First-principles data

formula & symmetry & functional & remark & result & experiment \\
\hline
K$_2$Co(CO$_3$)$_2$·4H$_2$O & P2$_1$/c & r2SCAN+U+rVV10 & - & highest phonon frequency 3422 cm-1; highest longitudinal phonon frequency at gamma 3422 cm-1; mean phonon frequency 893 cm-1; Debye temperature of the mean phonon frequency 1714 K; widest phonon gap 1156 cm-1; zero point energy 166.1 meV/atom & - \\
IrFeMgO$_6$ & P$\bar{3}$1c & r2SCAN+U & may be too low, without LO-TO splitting & highest phonon frequency 740 cm-1 & - \\
LiFeSi2O6 & P21/c & r2SCAN+U & - & highest phonon frequency 1154 cm-1; highest longitudinal phonon frequency at gamma 1154 cm-1; mean phonon frequency 483 cm-1; Debye temperature of the mean phonon frequency 927 K; widest phonon gap 51 cm-1; zero point energy 89.8 meV/atom & - \\
Mg$_3$SiO$_4$F$_2$ & Pnma & r2SCAN & - & highest phonon frequency 1057 cm-1; highest longitudinal phonon frequency at gamma 1057 cm-1; mean phonon frequency 426 cm-1; Debye temperature of the mean phonon frequency 818 K; widest phonon gap 184 cm-1; zero point energy 79.3 meV/atom & - \\
RuScBa$_2$O$_6$ & Fm$\bar{3}$m & r2SCAN & - & highest phonon frequency 762 cm-1; mean phonon frequency 310 cm-1; Debye temperature of the mean phonon frequency 594 K; widest phonon gap 116 cm-1; zero point energy 57.6 meV/atom; isochoric specific heat at 298 K 0.392 J/(g K) & - \\
Cu$_3$PO$_4$ & P$\bar{4}$3m & r2SCAN & has imaginary modes; may be too low, without LO-TO splitting & highest phonon frequency 1010 cm-1 & - \\
MgCr2F12 & P-1 & r2SCAN+U+rVV10 & - & highest phonon frequency 801 cm-1; highest longitudinal phonon frequency at gamma 801 cm-1; mean phonon frequency 338 cm-1; Debye temperature of the mean phonon frequency 649 K; widest phonon gap 37 cm-1; zero point energy 62.9 meV/atom & - \\
NaAlSe2 & I4/mcm & r2SCAN & - & highest phonon frequency 441 cm-1; mean phonon frequency 171 cm-1; Debye temperature of the mean phonon frequency 328 K; widest phonon gap 79 cm-1; zero point energy 31.8 meV/atom; isochoric specific heat at 298 K 0.445 J/(g K) & - \\
V2O3F & Imma & r2SCAN+U & - & highest phonon frequency 785 cm-1; highest longitudinal phonon frequency at gamma 760 cm-1; mean phonon frequency 379 cm-1; Debye temperature of the mean phonon frequency 728 K; widest phonon gap 0 cm-1; zero point energy 70.5 meV/atom & - \\
Ca$_3$SrF$_8$ & Pm$\bar{3}$m & r2SCAN & - & highest phonon frequency 452 cm-1; highest longitudinal phonon frequency at gamma 452 cm-1; mean phonon frequency 246 cm-1; Debye temperature of the mean phonon frequency 472 K; widest phonon gap 0 cm-1; zero point energy 45.7 meV/atom & - \\
cryolite-type GaNa$_3$F$_6$ & - & r2SCAN & - & highest phonon frequency 565 cm-1; highest longitudinal phonon frequency at gamma 565 cm-1; mean phonon frequency 258 cm-1; Debye temperature of the mean phonon frequency 495 K; widest phonon gap 33 cm-1; zero point energy 48.0 meV/atom & - \\
sphene (TiCaSiO$_5$) & C2/c & r2SCAN & - & highest phonon frequency 1022 cm-1; highest longitudinal phonon frequency at gamma 1009 cm-1; mean phonon frequency 433 cm-1; Debye temperature of the mean phonon frequency 831 K; widest phonon gap 64 cm-1; zero point energy 80.6 meV/atom & - \\
Mo2O3 & R-3c & r2SCAN+U & - & highest phonon frequency 663 cm-1; highest longitudinal phonon frequency at gamma 663 cm-1; mean phonon frequency 360 cm-1; Debye temperature of the mean phonon frequency 691 K; widest phonon gap 64 cm-1; zero point energy 67.0 meV/atom & - \\
Ga$_2$In$_6$PtO$_8$ & Fm$\bar{3}$m & r2SCAN & - & highest phonon frequency 626 cm-1; mean phonon frequency 283 cm-1; Debye temperature of the mean phonon frequency 542 K; widest phonon gap 26 cm-1; zero point energy 52.6 meV/atom; isochoric specific heat at 298 K 0.308 J/(g K) & - \\
Cr$_2$CdS$_4$ thiospinel & - & r2SCAN & - & highest phonon frequency 389 cm-1; mean phonon frequency 238 cm-1; Debye temperature of the mean phonon frequency 456 K; widest phonon gap 0 cm-1; zero point energy 44.2 meV/atom; isochoric specific heat at 298 K 0.448 J/(g K) & Debye temperature = 415 K (calorimetric, from heat capacity, 172-673 K) \\
RbMn2Cl5 & Cmcm & r2SCAN+U+rVV10 & - & highest phonon frequency 288 cm-1; highest longitudinal phonon frequency at gamma 288 cm-1; mean phonon frequency 145 cm-1; Debye temperature of the mean phonon frequency 278 K; widest phonon gap 0 cm-1; zero point energy 26.9 meV/atom & - \\
AlAgSe$_2$ & P3m1 & r2SCAN & - & highest phonon frequency 385 cm-1; highest longitudinal phonon frequency at gamma 385 cm-1; mean phonon frequency 152 cm-1; Debye temperature of the mean phonon frequency 292 K; widest phonon gap 13 cm-1; zero point energy 28.3 meV/atom & - \\
Sn$_3$SeS$_3$ & P2$_1$/m & r2SCAN+rVV10 & may be too low, without LO-TO splitting & highest phonon frequency 314 cm-1 & - \\
Zn$_3$MgSe$_4$ & P$\bar{4}$3m & r2SCAN & - & highest phonon frequency 321 cm-1; highest longitudinal phonon frequency at gamma 319 cm-1; mean phonon frequency 163 cm-1; Debye temperature of the mean phonon frequency 313 K; widest phonon gap 62 cm-1; zero point energy 30.3 meV/atom & - \\
UK$_2$Cl$_6$ & P$\bar{1}$ & r2SCAN+U & - & highest phonon frequency 299 cm-1; highest longitudinal phonon frequency at gamma 299 cm-1; mean phonon frequency 127 cm-1; Debye temperature of the mean phonon frequency 244 K; widest phonon gap 45 cm-1; zero point energy 23.6 meV/atom & - \\
B33 NiHf & - & r2SCAN & - & highest phonon frequency 241 cm-1; mean phonon frequency 145 cm-1; Debye temperature of the mean phonon frequency 279 K; widest phonon gap 7 cm-1; zero point energy 27.0 meV/atom; isochoric specific heat at 298 K 0.201 J/(g K) & - \\
ZnRb$_4$Sb$_2$ & R$\bar{3}$m & r2SCAN+rVV10 & - & highest phonon frequency 294 cm-1; highest longitudinal phonon frequency at gamma 294 cm-1; mean phonon frequency 77 cm-1; Debye temperature of the mean phonon frequency 148 K; widest phonon gap 126 cm-1; zero point energy 14.3 meV/atom & - \\
AgSn$_4$P$_6$O$_{24}$ & P$\bar{1}$ & r2SCAN & may be too low, without LO-TO splitting & highest phonon frequency 1221 cm-1 & - \\
SnNi$_4$Zr & F$\bar{4}$3m & r2SCAN & - & highest phonon frequency 347 cm-1; mean phonon frequency 168 cm-1; Debye temperature of the mean phonon frequency 323 K; widest phonon gap 12 cm-1; zero point energy 31.3 meV/atom; isochoric specific heat at 298 K 0.316 J/(g K) & - \\